Ba3AgCdS3F3 (Pmmn); r²SCAN; shear modulus μ: 27 GPa; Young's modulus: 70 GPa
BaAgGe (P63/mmc, No. 194); r²SCAN; formation energy: -0.45 eV per atom
Na2Zn2Al7P9 (Imm2); HSE06; calculated energy gap: 1.70 eV
NdMo6As2S6 (R-3, No. 148), (11-20) surface; RPBE; CO adsorption energy using the revised PBE functional of Hammer, Hansen and Nørskov: -1.15 eV
Na7Bi2Nb5O21 (R3, No. 146); r²SCAN; theoretical density: 5.36 g/cm3; E_compound − E_competing phases: 24 meV atom⁻¹; cohesive energy (E_coh): 5.27 eV per atom
W3Te2S4 (C2); an optimally tuned hybrid (PBE-based, with a spin-orbit correction); calculated energy difference ΔEg between the smallest direct and fundamental band gaps using the optimally tuned (OT) hybrid: 0.23 eV
BiAlTeO6 (P312, No. 149), (11-22) surface; r²SCAN; surface energy γ: 1.01 J/m^2
Sc2Fe3Ir (R-3m, No. 166), (10-11) surface; r²SCAN; oxygen adsorption energy calculated with the r²SCAN functional: -2.14 eV; nitrogen adsorption energy calculated with the r²SCAN functional: -1.42 eV; r2SCAN adsorption energy of N relative to that of O: 0.72 eV
AgAuIn2S4 (I-42m, No. 121); r2SCAN+rVV10; theoretical density: 5.73 g/cm3; E_compound − E_competing phases: 92 meV atom⁻¹; cohesive energy (E_coh): 3.50 eV per atom
Sc2ZrGa (Pnma, No. 62), N_i; r²SCAN; single-atom nitrogen binding energy in the host: 4.14 eV; relaxation volume of one N interstitial: -1.0 Å³; M_tot(host cell + one N atom) − M_tot(host cell): 0.00 Bohr magnetons
Sc2Fe2RuAl (C2/m, No. 12), (001) surface; r²SCAN; surface energy γ: 2.00 J/m^2
AgSc15O16(SeO3)8 (P1, No. 1); r²SCAN; calculated energy gap: 1.56 eV